According to PBEsol+DMFT at 600 K with U = 10 eV, rhombohedral MgMnTi2O6 (space group R3) (u: 10.0, double counting: following, bands: pbesol, kelvin: 600) has a relative DMFT spectral weight of the magnetic ions at the poorer gap edge (taken as 0 for no gap or a gap set by a wide band) of 1 %. According to AFQMC on cohesion (against r²SCAN+rVV10), tetragonal NaSrTeF (space group P4/nmm) has an AFQMC correction to E_coh of -0.17 eV per atom. At the r2SCAN level, LaCoC2 (space group Amm2) shows a formation energy from the elements of -0.3 eV per atom. At the r2SCAN level, a rhombohedral Fe5Ni2(10-14) slab (space group R-3m) shows a surface energy γ of 2.3 J/m². At the r²SCAN+rVV10 level, trigonal ordered HgTe0.2Se0.8 (space group P3m1) shows an atomic volume of 30 A^3/atom. At the G0W0 from r²SCAN (with r²SCAN's spin-orbit coupling added) level, realgar (tetraarsenic tetrasulfide) shows a calculated direct bandgap Eg,dir (G0W0 with SOC) of 3.08 eV and a calculated minimum direct gap minus fundamental gap from G0W0 with spin-orbit coupling of 0.13 eV. According to diffusion Monte Carlo on cohesion (with LDA's fixed nodes), rhombohedral Mg3TeO6 (magnesium orthotellurate) (space group R-3) has a DMC atomization energy per atom of 4.60 eV per atom. At the r2SCAN level, hexagonal Zr5CuBi3 (space group P63/mcm) shows a ρ of 9.66 g cm⁻³, a decomposition energy ΔEd (compound minus competing phases) of -67 meV atom⁻¹, a cohesive energy per atom of 4.83 eV per atom and a density of states at the Fermi energy of 0.50 per eV per atom.